Simulation summary

We ran DFT-PBE on La2Ni5Cu5 (Amm2) and found that its atomic volume is 15.1 Å³ per atom.

We ran RPBE on SnGe (Pmma) and found that its atomic volume is 31.7 Å³ per atom.

When a (001)-oriented surface of rock-salt ScBi (Fm-3m, No. 225) (15.0 Å thick film) is calculated with DFT-PBE, the near-Fermi-level density of states (DOS, window half-width ≈ 0.2 eV) is 0.192 states/eV per atom.

When monoclinic CoPt (P2/m, No. 10) is calculated with DFT-PBEsol, the lattice constant a is 4.525 Å, the unit-cell edge length b is 2.660 Å, the unit-cell parameter c is 6.454 Å, the density ρ is 16.29 g/cm^3, the mean nearest-neighbour distance is 2.567 Å and the angle between the a and c axes of the conventional cell is 90.75 °. Experiment gives CoPt (phase not stated) a density of 15.74 g/cm³ (annealed, partially ordered).

When a (11-20)-oriented surface of trigonal In₃P₂As (P3m1, No. 156) (4.3 Å thick film) is calculated with DFT-PBE, the conduction band minimum below the vacuum level is 3.56 eV.

When rhombohedral MnSnO₃ (R3c, No. 161) is calculated with hybrid DFT (HSE06), the highest spin moment of any atom is 4.121 μB.

When a (11-20)-cut slab of BeSiP₂ (film thickness ~11 Å, plane indexed on the ordered lattice, Sb replacing the outermost P atoms) is calculated with DFT-PBEsol, the calculated band-gap energy is 0.20 eV.

We ran DFT-PBE on cubic Ge₃N₄ (I-43d, No. 220) and found that its calculated widest band gap in the vicinity of the Fermi level is 1.938 eV and its calculated E_gap (HOMO-LUMO) is 1.938 eV.

When the neutral V_Zn defect (site 4 of 4) in trigonal ordered ZnS₀.₇₅Se₀.₂₅ (P3m1, No. 156) (32-atom supercell, referenced to the pure elements) is calculated with PET-OMat-S (machine-learned potential), the E_f is 3.81 eV.

When a (11-20)-oriented surface of rhombohedral ordered ZnS₀.₅Te₀.₅ (R3m, No. 160) (8.1 Å thick film) is calculated with PBE0@PBE, the calculated minimum direct band gap is 3.520 eV.

We ran HSE06@PBE on a (11-20)-oriented surface of trigonal ordered In₀.₅Ga₀.₅N (P3m1, No. 156) (5.0 Å thick film) and found that its valence band maximum below the vacuum level is 6.11 eV.

We ran DFT-PBE on a (100)-oriented surface of tetragonal ZrMoTe₈ (P422, No. 89) (19.7 Å thick film) and found that its near-Fermi-level density of states (DOS, window half-width ≈ 0.2 eV) is 0.625 states/eV per atom.